Simulation summary

compound	system	method	remark	impurity-induced excess boundary resistance (resistance × area) [fΩ m²]	specific resistance (resistance × area) [fΩ m²]	electron reflection coefficient R (mean) [%]	Landauer conductance per unit area [×10¹⁵ S/m²]
Ta at the grain boundary of a Σ3 (112)[1-10] symmetric tilt bicrystal of fcc Cu	on Cu sites, solute coverage 1.6 atoms/nm²	r2SCAN + Landauer transport	this method missed its lab check on pure metals' clean boundaries; may not be converged	0.419	0.524	37.1	0.7082